## low-density amorphous InGaZnO4 (5.53 g/cm³), O atom (bonded to 1 Ga and 2 Zn at 1.82 to 1.92 Å), quenched structure 6, no defects
LAK on r2SCAN geometries results
remark: such values missed their lab check; a learned potential made the glass
C_Q(¹⁷O): -4.06 MHz

## beta-Ga2O3 in C2/m, As on Ga's site, charge 0, on the Ga site with 6 O at 1.94 to 2.07 Å
r2SCAN results
remark: such values missed their lab check, which had only other elements
Ga 2p ΔBE (initial state, defective minus perfect crystal, 2-atom average at 3.1 Å from the defect center): 0.05 eV
Ga 2p ΔBE (initial state, defective minus perfect crystal, 2-atom average at 3.2 Å from the defect center): -0.12 eV
mean Ga 2p BE shift vs. defect-free bulk in the initial-state approximation (2 atoms 3.3 Å from the defect centre, lower-valued of 2 groups at this distance): 0.06 eV
mean Ga 2p BE shift vs. defect-free bulk in the initial-state approximation (2 atoms 3.3 Å from the defect centre, higher-valued of 2 groups at this distance): 0.21 eV

## Co in P63/mmc, No. 194, (0001) cleavage with As replacing Co atoms at the fracture plane, arsenic sheet concentration 4.78/nm², equivalent to 1 in every 4 primitive planar cells, neutral supercell, split at an interlayer distance of 1.98 Å
PBEsol results
largest site magnetic moment with the two halves pulled rigidly apart by 0.25 Å: 1.70 μ_B
largest site magnetic moment with the two halves pulled rigidly apart by 0.45 Å: 1.72 μ_B
largest site magnetic moment with the two halves pulled rigidly apart by 0.51 Å: 1.73 μ_B
largest site magnetic moment with the two halves pulled rigidly apart by 0.65 Å: 1.74 μ_B
largest site magnetic moment with the two halves pulled rigidly apart by 0.9 Å: 1.75 μ_B
largest site magnetic moment with the two halves pulled rigidly apart by 1.4 Å: 1.76 μ_B

## thermal ALD of Ni2Si on Ni-terminated δ-Ni2Si(100) (axes b < a < c) from Ni(CH2CHCH2)2, then SiHCl3, then H2, doses: 10 Pa for 2 s then 100 Pa for 10 s then 100 Pa for 10 s, with 5 s purges
a mean-field microkinetic model on RPBE//rev-vdW-DF2 (worse than guessing on published processes) results
remark: this model missed its lab check; growth from the precursor alone may be false; the precursor already loosens a ligand as it lands; the model has no sink for the precursor's carbon, so any that stays limits growth; unlimited, CVD-like growth from an endless supply of gas, off the film's composition, with solid C favoured
net number of Ni atoms deposited per unit area per cycle at 400 °C: 170000 atoms/nm²
net number of Si atoms deposited per unit area per cycle at 400 °C: 1600 atoms/nm²

## pair of neutral Kr and Ir atoms in vacuum, pair energy minus the sum of the isolated-atom energies, lowest state found
scalar-relativistic ωB97M-V results
remark: not checked against measurements; lacks spin-orbit coupling, which matters here
two-body interaction energy at 1.1 Å separation: 143.4 eV
two-body interaction energy at 1.2 Å separation: 91.24 eV
two-body interaction energy at 1.3 Å separation: 58.58 eV
two-body interaction energy at 1.4 Å separation: 37.77 eV
two-body interaction energy at 1.5 Å separation: 24.36 eV
two-body interaction energy at 1.6 Å separation: 15.67 eV

## the reactant complex of the gas-phase abstraction TiI4 + SiH3 → TiI3 + SiH3I, doublet
ωB97X-D3(BJ) results
Ti–I separation for the bond that undergoes scission in the reaction: 2.49 Å
Mayer bond order of the Ti–I bond broken in the reaction: 1.30
separation of the silicon and iodine atoms between which the reaction forms a bond: 3.63 Å
Si-I MBO (bond formed on reaction): 0.05

## TiN(111) with a complete O monolayer at the would-be N positions and 1/3 ML of H bound to O, Si atom (in C7H18NSi, which has no bond to the surface; bonded to N and 3 C) of reacted trimethyl(pyrrolidino)silane (turned into C7H18NSi (with H from the slab, with no bond to the surface)), θ = 1.08 nm⁻²
r2SCAN ΔSCF on r2SCAN+rVV10 geometries results
remark: not checked against measurements; an idealized termination; other products may be lower; the hole is probably overscreened in this small cell; a charge-transfer final state, so the main line may lie higher
core-level Si 2p3/2 binding-energy shift (relative to Si bonded to N and 3 C in gaseous SiMe3(NC4H8), after adding the adsorbate-free surface's work function): 0.79 eV
final-state (screening) part of the Si 2p3/2 shift (relative to Si bonded to N and 3 C in gaseous SiMe3(NC4H8), after adding the adsorbate-free surface's work function): -1.23 eV

## cluster of 5 Ag atoms on the bare (0001) surface of α-Al2O3, without surface reaction
r2SCAN+rVV10 results
remark: this method missed its lab check; the flat form isn't level
energy of the heaped or upright form less the flat-lying form: 0.27 eV

## amorphous indium gallium zinc oxide with an atomic ratio of In:Ga:Zn = 1:1:4, Zn atom (bonded to 4 O; 3.68 Å from the defect) at interstitial H (charge -1; as H on metal; nearest metals Zn at 1.7 Å, In at 1.8 Å, Zn at 2.6 Å, Ga at 3.2 Å and Zn at 3.2 Å)
r2SCAN results
remark: not checked against measurements; a learned potential made the glass; usually not the lowest form at this charge; without the cell's charged background, about 0.2 eV higher per unit of positive charge; with the core hole its sign may differ
initial-state contribution to the Zn 1s binding energy shift from the average over Zn atoms in the defect-free film: -0.41 eV
initial-state ΔBE(Zn 1s) vs. the same atom without the defect: 0.11 eV

## ordered Hf0.5Zr0.5O2 in Pc, No. 7, Rh_Hf defect, atomically ordered alloy, global-minimum geometry for each charge state q
HSE06 results
remark: the supercell may bias an open shell's anisotropy; not checked against measurements
shift of the defect formation energy on -1.5% hydrostatic volume change, q = +1, Fermi level pinned at the valence band maximum: 15 meV
shift of the defect formation energy on +1.5% hydrostatic volume change, q = +1, Fermi level pinned at the valence band maximum: -36 meV
strain-induced shift in formation energy under -2% in-plane biaxial strain on (001), q = +1, E_F = E_VBM: -11 meV
strain-induced shift in formation energy under +2% in-plane biaxial strain on (001), q = +1, E_F = E_VBM: -122 meV
strain-induced shift in formation energy for charge state q = +1 with E_F at the valence band maximum, uniaxial stress along [100], ε = -1%: 78 meV
strain-induced shift in formation energy for charge state q = +1 with E_F at the valence band maximum, uniaxial stress along [100], ε = +1%: -89 meV

## AlN(10-10) with one NH2 adsorbed at each top-layer Al site and one H at each top-layer N site, surface N atom (bonded to 3 Al, and to Al of the adsorbate; 1.7 Å below the adsorbate-free surface's top heavy atom) beside the adsorbed product of the step N-H* + AlMe3 → N-AlMe2* + CH4, θ = 1.08 nm⁻²
HSE06 ΔSCF on r2SCAN+rVV10 geometries results
remark: its lab check passed, but had no case like this; the product may have lower forms
N 1s binding energy (referenced to the vacuum level of the adsorbate-free surface, calibrated to one measured line): 400.98 eV
N 1s core-level shift with respect to the substrate line: 0.04 eV

## Rh(C2H5)Cl2/Rh(111) adsorption system
RPBE//rev-vdW-DF2 results
remark: the same calculation in rev-vdW-DF2 missed its lab check
formation energy relative to Rh(s), CH4(g), HCl(g) and H2(g): 1.39 eV

## gaseous SnH(NH2)2, name: diamidohydridotin
binary-encounter-Bethe (BEB) theory on Hartree-Fock orbitals with an ωB97M-V threshold results
remark: not checked against measurements
Maxwellian-averaged ionization rate coefficient at an electron temperature of 2 eV: 5.4e-16 m³/s
Maxwellian-averaged ionization rate coefficient at an electron temperature of 3 eV: 3.2e-15 m³/s
Maxwellian-averaged ionization rate coefficient at an electron temperature of 5 eV: 1.7e-14 m³/s
Maxwellian-averaged ionization rate coefficient at an electron temperature of 10 eV: 7.5e-14 m³/s

## monoclinic HfO2 in P21/c, Au on Hf's site, net spin 1 μB at charge 0 and 0 μB at charge -1
r2SCAN results
remark: one charge is never the lowest (negative U); from an extrapolated curve; such barriers missed their lab check, and real ones can be far lower
ΔE_b for e⁻ capture (Marcus), initial charge state 0: 2.11 eV

## gaseous AlMe(iBu), name: isobutyl(methyl)aluminium
PBE0-D3(BJ)//ωB97X-D3(BJ) results
remark: not checked against measurements
IE_v: 6.77 eV
EA (vertical): 0.50 eV
adiabatic electron affinity: 0.85 eV
vertical detachment energy of the anion: 1.11 eV

## Ti(CH3NCH2)(N(CH3)2) adsorbed on Si/Ti-terminated C54-TiSi2(131) (axes a < b < c)
r2SCAN+rVV10//rev-vdW-DF2 results
remark: the same calculation in rev-vdW-DF2 missed its lab check
formation energy relative to Ti(s), CH4(g), NH3(g) and H2(g): 0.55 eV

## gaseous SeH(SMe), name: hydrido(methanethiolato)selenium
ωB97M-V//ωB97X-D3(BJ) results
Se 4p weight in the excess-electron MO of the relaxed anion: 48 %
S 3p weight in the excess-electron MO of the relaxed anion: 46 %
RMS radius of the excess-electron orbital in the relaxed anion: 2.2 Å

## third transition state in the aqueous cleavage of the Si-O bond of SiF2-O in the ring SiF2O(SiH2O)2 (a cluster model of strained SiO2) by HF with H3O⁺, 3 further explicit waters, etchant at 1 mol/L, its parts already together, associative path; at this point: Si-O breaks
ωB97M-V/SMD//B3LYP-D4 results
Wiberg bond order between the central Si and the leaving O: 0.27
IAO net charge q(Si) of the central atom: 2.06 e
IAO charge on the leaving O: -0.86 e

## amorphous CuAl (a-CuAl), from a melt-quench simulation
r2SCAN on PBEsol geometries results
remark: a learned potential made the glass
g(E_F): 0.26 states/(eV atom)
energy above the C2/m crystal: 0.128 eV/atom

## aqueous conversion of [Au(H2O)2]⁺ and NH2OH into [Au(NH2OH)(H2O)]⁺ and H2O, ligand, in any protonation state: hydroxylamine
ωB97M-V/SMD//B3LYP-D4 with 12 explicit outer waters plus a DLPNO-CCSD(T) correction found without them results
remark: the same calculation in ωB97M-V/SMD missed its lab check; the method's mean absolute error on like measurements is 2.3 log units
log stability constant (log₁₀ K) at 25 °C: 10.7

## the reaction Ru(acac)(CO)* → Ru(CO)* + acac* on Ru(10-15), acac: acetylacetonate
r2SCAN+rVV10//rev-vdW-DF2 results
remark: this method puts whole depositions too far uphill
reaction energy relative to isolated adsorbed species, without coadsorbate interactions: -0.15 eV

## otherwise Cl-covered Si(001)-2×1, reaction BH3(g) → BH2* + H* (dissociative adsorption) at the two atoms of one dimer (bare Si and bare Si), 2.36 nm² cell
r2SCAN+rVV10 results
remark: the saddle covers only a later part of the step
transition-state interatomic distance of the B–Si bond made in the reaction: 1.98 Å
transition-state interatomic distance of the H–Si bond made in the reaction: 1.52 Å
transition-state interatomic distance of the B–H bond broken in the reaction: 1.87 Å
lower bound on the imaginary frequency of the transition state: 286 1/cm

## nitrogen incorporated in place of oxygen in an amorphous In-Zn-O network (In-to-Zn ratio of 1 to 3), O site, pre-defect nearest-neighbor distances 1.93 Å (Zn), 1.96 Å (Zn), 2.17 Å (In), 2.19 Å (Zn)
DD-PBE0 results
remark: a learned potential made the glass; not checked against measurements, and a related check on crystals missed; one site in one model
(+/-) thermodynamic transition level below the conduction band edge: 0.74 eV
(+/-) thermodynamic transition level above the valence band edge: 2.04 eV

## β-Si3N4 in P63/m, Re on Si's site
G0W0 from r2SCAN + r2SCAN relaxation energies results
remark: spin-orbit coupling matters here, and is left out; less sure for a partly filled d or f shell; the host's gap may be too narrow; not converged with the cell's size; not checked against measurements
acceptor ionization energy (0/-): 3.90 eV